amorphous SiO2 with 4.1 OH per nm², reaction O-H* + MoOF4 → O-MoOF3* + HF at a full inhibitor layer of acetic acid (bound by AcOH + OH* → C2H3O2* + H2O; 3.4 per nm²), 1.45 nm² cell, gas at 10 Pa / transition-state theory on ωB97M-V//r²SCAN+rVV10 (remark: not checked against measurements; one patch of a glass that a learned potential made; the slab has a lower form; with estimated vibrations) / log10 of the rate constant from the adsorbed state in s⁻¹ at 400 °C -1.0